First-principles data

Q: What does ωB97M-V/SMD//B3LYP-D4 give for the first transition state in the aqueous oxidation of the Si-Ge bond of SiH(GeH3)2-GeH3 (a cluster model of SiGe) by H2O2 with NH3 (3 further explicit waters, etchant at 1 mol/L, its parts already together, multistep oxidation; at this point: Si-O forms)?
A: The Si-Ge Wiberg bond order (bond to the leaving group) is 0.97, the intrinsic atomic orbital partial charge on the central silicon atom is 0.26 e, the leaving-germanium IAO charge is 0.23 e and the WBI of the forming Si–O bond is 0.18.

Task: estimate the ωB97M-V/SMD//B3LYP-D4 result for the first transition state in the aqueous cleavage of the Si-Ge bond of Si(OH)-Ge at a corner of a ten-atom cage cut from silicon and capped with H, as on a (111) face, with Si elsewhere (a cluster model of SiGe) by F⁻ (3 further explicit waters, etchant at 1 mol/L, associative path; at this point: Si-F forms).
Answer: Si-Ge Wiberg bond order (bond to the leaving group) 0.84, intrinsic atomic orbital partial charge on the central silicon atom 0.71 e, leaving-germanium IAO charge -0.04 e and WBI of the forming Si–F bond 0.17